Formula, Symmetry, Method, Remark, ΔE_f [eV per atom]
RuCo2TiSi8, Pmmm, DFT-LDA, doubtful: it includes the strain energy of another functional's geometry, -0.5
Al3 N5 Y2, "R-3m, #166", PET-OMat-S+D3(BJ) (machine-learned potential), -, -1.4